{"formula": "Al2Ag3TlF10", "sg": "Pmm2, no. 25", "xc": "vdW-DF3-opt1", "remark": "doubtful: the cell and its end members may not have kept one structure", "ΔH_mix relative to Tl2AlF5 (I4mm) and Ag2AlF5 (I4mm) [meV/atom]": 5.122}